HISS predicts that a Zn vacancy close to the interface between an amorphous HfO2 layer and the amorphous InGaZn4O7 beneath it (within non-crystalline InGaZn4O7, 2.2 Å from interface no. 1) (remark: one site in one model; the defect moves or rebonds away from this site; includes a wider rearrangement of the stack; a lower state of another sort isn't counted; the same calculation in HSE06 missed its lab check) has a (+2/+1) charge transition level above the VBM of amorphous InGaZn4O7 of 1.89 eV and a (+1/-2) charge transition level above the VBM of amorphous InGaZn4O7 of 1.83 eV. HSE06 gives interstitial nitrogen near the interface between amorphous Al2O3 and the underlying amorphous InGaZn4O7 (depth 1.7 Å in amorphous InGaZn4O7 measured from interface 1, bonds to 1 Al and 2 O in the +3 charge state and to 1 O and 3 Zn in the -1 state) (remark: one site in one model; not converged with the cell's size; its depth differs with its charge; this method missed its lab check) a (+3/+2) charge transition level above the VBM of amorphous InGaZn4O7 of 1.24 eV, a (+3/+2) charge transition level below the CBM of amorphous InGaZn4O7 of 1.23 eV, a (+3/+2) charge transition level above the VBM of amorphous Al2O3 of 1.05 eV and a (+3/+2) charge transition level below the CBM of amorphous Al2O3 of 4.39 eV.